DFT results

Crystal  Space group  Case  Method  Wavenumber of the lowest-lying optical phonon at the Brillouin zone centre (negative if imaginary) [cm⁻¹]  Relative permittivity εr (electronic contribution, averaged over directions)  Long-wavelength index of refraction (isotropic average)  Linear birefringence (e-ray index minus o-ray index)
zircon-type LuVO4  I41/amd  +2.4% uniaxial strain along [001], other dimensions held  DFT-PBEsol  96.10  4.467  2.114  0.196